DFT results

We ran PBEsol on HfSnO4 (Cmmm) (+1.6% biaxial strain in the (010) plane, other dimensions held) and found that its static dielectric constant κ is 19.0.

We ran PBEsol on anatase-type ZrO2 (I41/amd) (-1.5% uniaxial strain along [001]) and found that its static dielectric constant κ is 15.9. Experiment gives unstrained ZrO2 (phase not stated) a static permittivity of 24.

We ran PBE on Al3InP4 (Amm2) (+2.25% uniaxial strain along [100], other dimensions held) and found that its static dielectric constant κ is 11.5.

We ran PBEsol on monoclinic CaBrCl (calcium bromide chloride) (P2/m) (+2.4% (001) biaxial strain) and found that its static dielectric constant κ is 7.6.

When rhombohedral BiScO$_{3}$ (bismuth scandate) (R3c) (at a pressure of 5 GPa) is calculated with r²SCAN, the static dielectric constant κ is 44.3.

When rhombohedral K$_{4}$Cl$_{3}$Br (R-3m) is calculated with PBEsol, the static dielectric constant κ is 5.3.

We ran PBE+D3(BJ) on hexagonal WMoS$_{2}$Se$_{2}$ (P-6m2) (remark: doubtful) and found that its static dielectric constant κ is 13.3.

We ran PBEsol on orthorhombic SnSi$_{4}$C$_{5}$ (Imm2) (+1% (001) biaxial strain) (remark: doubtful) and found that its static dielectric constant κ is 11.4.

When ZrSn3C4 (P-43m) (+1.5% uniaxial strain along [001], other dimensions held) is calculated with PBEsol, the static dielectric constant κ is 16.4.

When tetragonal CeO$_{2}$ (cerium dioxide) (P4$_{2}$/mnm) is calculated with LDA, the static dielectric constant κ is 23.7. In experiments on CeO2 (cubic, Fm-3m), the static permittivity is 26.

We ran PBEsol on tetragonal LaCuOSe (lanthanum copper oxyselenide) (P4/nmm) (-0.8% (001) biaxial strain) and found that its static dielectric constant κ is 19.8.

We ran PBE on zinc-blende cadmium sulphide (remark: doubtful) and found that its static dielectric constant κ is 10.4. Measurements on CdS (wurtzite, P63mc) find a static permittivity of 8.7 (298 K, clamped).